H-covered InP(001)-2×2, neutral Te atom on P's site, one H on each dimer, 1.39 nm² cell | r²SCAN+rVV10 (remark: this method missed its lab check; includes a rearrangement of the surface) | segregation energy from the ninth atomic layer to the top atomic layer (a covered site) (negative if favourable): -0.14 eV
InP(001)-2×2:H, neutral Si atom on P's site, one H on each dimer, 1.39 nm² cell | RPBE//r²SCAN+rVV10 (remark: r2SCAN+rVV10 missed its lab check) | segregation energy from the ninth atomic layer to the top atomic layer (a covered site) (negative if favourable): -0.96 eV | segregation energy from the ninth atomic layer to the top atomic layer (a threefold site next to one anion) (negative if favourable): -0.39 eV | segregation energy from the ninth atomic layer to the third atomic layer (negative if favourable): -0.60 eV | segregation energy from the ninth atomic layer to the fifth atomic layer (negative if favourable): -0.10 eV | segregation energy from the ninth atomic layer to the seventh atomic layer (negative if favourable): -0.09 eV
H-covered GaP(001)-2×2, neutral As atom on P's site, one H on each dimer, 1.18 nm² cell | ωB97M-V//r²SCAN+rVV10 (remark: r2SCAN+rVV10 missed its lab check) | segregation energy from the ninth atomic layer to the top atomic layer (a covered site) (negative if favourable): 0.13 eV | segregation energy from the ninth atomic layer to the top atomic layer (a threefold site next to one anion) (negative if favourable): -0.26 eV | segregation energy from the ninth atomic layer to the third atomic layer (negative if favourable): -0.17 eV | segregation energy from the ninth atomic layer to the fifth atomic layer (negative if favourable): -0.01 eV | segregation energy from the ninth atomic layer to the seventh atomic layer (negative if favourable): -0.04 eV
InP(001)-2×2:H, neutral As atom on P's site, one H on each dimer, 1.39 nm² cell | rev-vdW-DF2//r²SCAN+rVV10 (remark: r2SCAN+rVV10 missed its lab check) | segregation energy from the ninth atomic layer to the top atomic layer (a covered site) (negative if favourable): 0.20 eV | segregation energy from the ninth atomic layer to the top atomic layer (a threefold site next to one anion) (negative if favourable): -0.21 eV | segregation energy from the ninth atomic layer to the third atomic layer (negative if favourable): -0.14 eV | segregation energy from the ninth atomic layer to the fifth atomic layer (negative if favourable): -0.02 eV | segregation energy from the ninth atomic layer to the seventh atomic layer (negative if favourable): -0.03 eV